At the r²SCAN+U level, Cu2CoFe3(PO4)6 (P1, triclinic) shows an average atomic basin volume of copper from Bader analysis of 10.5 Å3, an average atomic basin volume of cobalt from Bader analysis of 7.5 Å3, an average atomic basin volume of iron from Bader analysis of 7.3 Å3, an average atomic basin volume of phosphorus from Bader analysis of 2.8 Å3 and an average atomic basin volume of oxygen from Bader analysis of 15.0 Å3.
At the r²SCAN level, Ti5NiZn4 (P4/mmm, tetragonal) shows an average atomic basin volume of titanium from Bader analysis of 11.8 Å3, an average atomic basin volume of nickel from Bader analysis of 16.9 Å3 and an average atomic basin volume of zinc from Bader analysis of 18.4 Å3.
At the r²SCAN+U level, Ac2MnFeO6 (Cmmm) shows an average atomic basin volume of manganese from Bader analysis of 7.2 Å3, an average atomic basin volume of iron from Bader analysis of 7.0 Å3, an average atomic basin volume of actinium from Bader analysis of 20.1 Å3 and an average atomic basin volume of oxygen from Bader analysis of 11.9 Å3.
According to r²SCAN, NaTeF5 (Pnma, orthorhombic) has an average atomic basin volume of sodium from Bader analysis of 8.3 Å3, an average atomic basin volume of tellurium from Bader analysis of 17.7 Å3 and an average atomic basin volume of fluorine from Bader analysis of 15.9 Å3.